First-principles data

Q: What does r²SCAN give for HfPtGa (P-62c)?
A: The magnetization M is 0.00 μB per atom.

Q: What does r²SCAN give for half-Heusler ScNiSb?
A: The magnetization M is 0.00 μB per atom.

Task: estimate the r²SCAN result for FePd2 (P-3m1).
Answer: magnetization M 1.27 μB per atom

Task: estimate the r²SCAN result for hexagonal Mn4FeGe (P-6m2).
Answer: magnetization M 1.57 μB per atom